{"formula": "8H-ZnS", "case": "biaxially strained by -1% in the (0001) plane", "xc": "PET-OMAD-S (machine-learned potential)", "ΔE vs. the undeformed cell [meV per atom]": 1.882, "avg. in-plane stress (+ = tension) [GPa]": -1.597}
{"formula": "Au5Sn", "sg": "R32, no. 155", "xc": "PET-OMAD-S (machine-learned potential)", "enthalpy of formation [eV atom⁻¹]": -0.05, "experimental value": "formation enthalpy = -34.8 kJ/mol (ζ′, hcp)"}
{"formula": "SnSiO4", "sg": "Cmmm", "xc": "PBEsol", "minimum optical phonon frequency ω_min at the Γ point (imaginary modes negative) [cm⁻¹]": 135.0, "mean high-frequency relative permittivity": 4.080, "long-wavelength refractive index n∞ averaged over polarisation directions": 2.020}
{"formula": "AlGaP2Se8", "sg": "C2", "xc": "PBEsol", "bulk modulus [GPa]": 22}